DFT results

[GGA-PBEsol] GeBi2Te4, nanosheet, +2% uniaxial strain along the shortest lattice vector: EA = 4.36 eV
[GGA-PBE] molybdenum(IV) sulfide, nanosheet: EA = 4.30 eV
[GGA-PBEsol] Ga2SbAsSe3Te3, nanosheet (remark: doubtful): EA = 5.17 eV
[GGA-PBEsol] WMoSe4, sheet: EA = 5.00 eV
[GGA-PBE] IrBr3, sheet: EA = 3.82 eV
[r²SCAN] PtSSe, sheet (remark: doubtful): EA = 4.86 eV
[GGA-PBE] Sn3ZrS8, nanosheet, biaxial in-plane strain ε = +2.4%: EA = 6.11 eV
[HSEsol] tin(II) selenide, nanosheet, biaxial in-plane strain ε = +2.25%: EA = 3.50 eV